{"formula": "alpha-aluminium oxide", "case": "Fe_Al, 1 × 10^20 defects per cm^3, each with charge +2 and 3 unpaired electrons, no scattering by free carriers, mean over crystal directions", "xc": "HSE06 (partly with r²SCAN force constants) + T-matrix and Boltzmann transport", "remark": "the same calculation in r2SCAN missed its lab check on dopants that give free carriers; the defect's scattering is probably a little low; leaves out scattering by the defect's spin or reorientation", "lattice thermal conductivity at 200 K [W/(m K)]": 56.1, "lattice thermal conductivity at 400 K [W/(m K)]": 22.9, "lattice thermal conductivity at 600 K [W/(m K)]": 15.1}
{"formula": "a-GaZnO (Ga:Zn = 1:2)", "case": "O atom (bonded to 1 Ga and 2 Zn; 3.32 Å from the defect) at an O vacancy holding one H (charge -1; as H on metal; the missing O was bonded to 4 Zn; nearest metals Zn at 1.6 Å, Zn at 1.8 Å, Zn at 1.9 Å, Zn at 2.1 Å and Zn at 2.9 Å)", "xc": "r2SCAN meta-GGA", "remark": "not checked against measurements; a learned potential made the glass; it may ionize in a larger cell; metals trap two of the electrons, and in HSE06 such forms are almost never as stable as charge +1; without the cell's charged background, about 0.2 eV higher per unit of positive charge; with the core hole its sign may differ", "initial-state O 1s binding-energy shift (relative to its element's mean in the defect-free film) [eV]": -0.43, "initial-state O 1s binding-energy shift (relative to the same atom without the defect) [eV]": -0.05}
{"formula": "ionizing electron–GaCl(NH2) collision in the gas phase that yields the GaCl cation, a neutral NH2 fragment and 2 free electrons", "xc": "PBE0-D3(BJ)//ωB97X-D3(BJ)", "remark": "not checked against measurements", "thermochemical threshold energy at 0 K [eV]": 11.18}
{"formula": "free-standing (111) slab of polar orthorhombic (Pca21) HfO2 with 3 cation layers", "case": "polar along c, added OH⁻/H⁺ ion pairs at 1 per 45 Å² cell, anion on the positive face and cation on the negative", "xc": "r²SCAN+rVV10", "remark": "not checked against measurements", "effective coordination number in cation layer 1 (counted from the polarization's positive face)": 6.1, "effective coordination number in cation layer 2 (counted from the polarization's positive face)": 6.7, "effective coordination number in cation layer 3 (counted from the polarization's positive face)": 5.9}